r2SCAN+rVV10 run on tetragonal I6Ra2Sr in #139 finished: calculated VBM–CBM gap = 3.80 eV
HSE06 run on trigonal B2Mo2Se5Te in #156 finished: calculated VBM–CBM gap = 1.07 eV
HSE06 run on rhombohedral AcNaS2 in #166 finished: calculated VBM–CBM gap = 3.65 eV
HSE06 run on orthorhombic BiBr3 in #58 finished: calculated VBM–CBM gap = 3.18 eV
HSE06 run on triclinic BrIPdTe in #2 finished: calculated VBM–CBM gap = 0.85 eV
HSE06 run on rhombohedral CsF3 in #166 finished: calculated VBM–CBM gap = 4.06 eV
HSE06 run on rhombohedral BaCl6Te in #148 finished: calculated VBM–CBM gap = 3.66 eV
HSE06 run on tetragonal K2O in #136 finished: calculated VBM–CBM gap = 1.85 eV